Computed values

Crystal	System	Theory	Remark	ΔEB(O 1s, initial state) with respect to the pristine-film O average [eV]
amorphous In-Ga oxide (In:Ga = 1:5)	O atom (neighbours Ga at 1.88 Å (which has 5 O), Ga at 1.96 Å (5 O), In at 2.19 Å (6 O), In at 2.33 Å (6 O)), defect-free, quenched sample 4	DFT (r2SCAN)	not checked against measurements; a learned potential made the glass	0.20